Q: What does PBEsol ΔSCF on r2SCAN+rVV10 geometries give for a C atom (in C4O4W; bonded to O and W; one of 2 alike) of the adsorbed product of the step W(CO)5* → W(CO)4* + CO* (earlier: W(CO)6 dissociates at its bond to CO) on bare Ru(0001) (coverage 0.99 per nm²) (remark: its lab check passed, but had no case like this; the product may have lower forms)?
A: The core-level C 1s binding energy (from the Fermi level, calibrated to one measured line) is 285.75 eV.

Q: What does r2SCAN give for an O atom (bonded to 3 Ga at 1.79 to 2.22 Å) in a-Ga-Zn-O (cation ratio Ga:Zn = 5:1) (defect-free, quenched sample 1) (remark: such values missed their lab check; a learned potential made the glass)?
A: The quadrupole coupling C_Q of ¹⁷O is -5.42 MHz and the field-gradient asymmetry η is 0.70.

Q: What does r2SCAN give for an O atom (bonded to 1 In, 1 Ga and 1 Zn; 3.21 Å from the defect) at interstitial H (charge +1; as a hydroxyl; nearest metals Ga at 2.4 Å, In at 2.7 Å, Ga at 2.8 Å, Zn at 2.9 Å and In at 3.5 Å) in underdense amorphous InGaZnO4 of density 5.53 g/cm³ (remark: not checked against measurements; a learned potential made the glass; without the cell's charged background, about 0.2 eV higher per unit of positive charge; with the core hole its sign may differ)?
A: The initial-state O 1s binding-energy shift (relative to its element's mean in the defect-free film) is 0.08 eV and the initial-state O 1s binding-energy shift (relative to the same atom without the defect) is 0.02 eV.

Q: What does PBEsol (partly with r2SCAN force constants) + T-matrix and Boltzmann transport give for a Mg substitutional on Al in zinc-blende AlSb (charge -1, no free-carrier scattering, 1e20 defects/cm³, 300 K, relaxation-time approximation) (remark: the same calculation in r2SCAN missed its lab check on dopants that give free carriers; the defect's scattering is probably a little low)?
A: The phonon frequency (below which 50% of the heat is carried) is 1.1 THz and the phonon mean free path (below which 50% of the heat is carried) is 550 nm.

Q: What does HISS give for an O dangling bond (backed by one Si) near the interface of SiO2 on Si0.5Ge0.5(001) strained to Si (5.5 Å into the amorphous SiO2 from interface 1) (remark: one site in one model; shallow levels aren't counted; a metastable neutral radical may be missing)?
A: The stable charge across the gap of Si0.5Ge0.5 is -1 e.

Task: estimate the B2GP-PLYP-D3(BJ)//ωB97X-D3(BJ) result for the gas-phase dissociative ionization e⁻ + CF3CHFCF3 → i-C3F7 + H⁺ + 2 e⁻ (parent molecule: 1,1,1,2,3,3,3-heptafluoropropane) (remark: this method's mean absolute error is over its lab check's limit).
Answer: thermochemical threshold energy at 0 K 17.84 eV

Task: estimate the r2SCAN+rVV10 result for aniline adsorbed on Si(111), with one CH3 on each top Si atom (coverage 0.87 per nm², intact).
Answer: net Bader charge on the adsorbate 0.02 e and vacuum level shift on adsorption 0.27 eV

Task: estimate the LC-ωPBE-D3(BJ)/SMD//B3LYP-D4 result for aqueous-phase scission of the zirconium–oxygen bond in Zr(OH)3-OZr(OH)3 (a molecular model for ZrO2) by the H2PO4⁻ ion (3 further explicit waters, etchant at 1 mol/L, an alternative to the lowest path found, a path on which the metal first binds the new group) (remark: this method missed its lab check; the metal has fewer neighbors than in many solids, so may react far more easily than its film; the metal may hold too few waters; ωB97M-V's barriers on metals are below measured ones; forms with a further bridge, which can be much lower, were left out).
Answer: Gibbs energy barrier at 25 °C (largest rise from the reactants or any minimum reached first) 56.4 kJ/mol

Task: estimate the r2SCAN+rVV10 result for SiMe4 adsorbed on bare Ir(111) (coverage 0.98 per nm², intact).
Answer: shortest bond from adsorbate H to surface Ir 2.36 Å and largest change in C-H bond length on adsorption 0.014 Å

Task: estimate the r2SCAN+rVV10//rev-vdW-DF2 result for the reaction AlHI2* → AlHI* + I* on Al-terminated Al3Ta(110) (remark: the same calculation in rev-vdW-DF2 missed its lab check).
Answer: activation barrier from the adsorbed reactant 0.60 eV and energy of the transition state relative to the gas-phase reactant -2.13 eV

Q: What does PBE0-D3(BJ) on a saddle from the learned potential OrbMol-v2 give for the gas-phase oxidative addition PtCl2(CO)2 + CH3CH2I → Pt(C2H5)Cl2I(CO)2 (remark: not checked against measurements; DFT didn't confirm this saddle; backside and radical paths weren't searched)?
A: The transition-state electronic energy relative to the separated reactants (singlet path) is 206.1 kJ/mol.

Q: What does a collision-limit estimate on r2SCAN-D4//PBE0-D3(BJ) give for the gas-phase reaction GeCl3(NCO) → GeCl3 + NCO (remark: not checked against measurements)?
A: The log10 of an upper bound on the high-pressure rate constant in s⁻¹ (200 °C) is -21.1, the log10 of an upper bound on the high-pressure rate constant in s⁻¹ (300 °C) is -14.2 and the log10 of an upper bound on the high-pressure rate constant in s⁻¹ (400 °C) is -9.4.

Q: What does optB86b-vdW on r2SCAN geometries give for Mn migration by the vacancy mechanism in WC (P-6m2) (on W's site, paired with a vacancy of W, rich limits set by the pure elements or spontaneous vacancies, ignoring other compounds) (remark: the same calculation in r2SCAN missed its lab check; diffusion in real samples may be far faster)?
A: The activation energy of diffusion with equilibrium vacancies (W-rich) is 10.27 eV and the activation energy of diffusion with equilibrium vacancies (C-rich) is 9.78 eV.

Q: What does r2SCAN + transition-state theory give for an O vacancy in amorphous In-Ga-Zn oxide (In:Ga:Zn = 3:1:2) (168-atom sample no. 7) (remark: a learned potential made the glass; not checked against measurements)?
A: The log10 of the defect's diffusivity in cm²/s (charge +2, at 100 °C) is -22.3, the log10 of the defect's diffusivity in cm²/s (charge +2, at 200 °C) is -18.1, the log10 of the defect's diffusivity in cm²/s (charge +2, at 300 °C) is -15.4 and the log10 of the defect's diffusivity in cm²/s (charge +2, at 400 °C) is -13.5.

Task: estimate the ωB97X-D3(BJ) result for the transition state of the gas-phase protolysis GeH4 + HI → GeH3I + H2 (singlet path).
Answer: magnitude of the imaginary frequency 906 cm-1, Ge-H distance (additional bond between the two reactants) 1.93 Å, Ge-H Mayer bond order (additional bond between the two reactants) 0.22 and total Hirshfeld charge on the first reactant's atoms 0.34 e

Q: What does LAK on r2SCAN geometries give for an O atom (bonded to 1 In and 2 Ga; 3.17 Å from the defect) at an O vacancy (charge 0; the missing O was bonded to 3 Ga; nearest metals Ga at 1.5 Å, Ga at 1.8 Å, Ga at 2.1 Å, Ga at 3.2 Å and Ga at 3.5 Å) in amorphous In-Ga oxide (In:Ga = 1:5) (remark: such values missed their lab check; a learned potential made the glass)?
A: The quadrupole coupling C_Q of ¹⁷O is 4.65 MHz.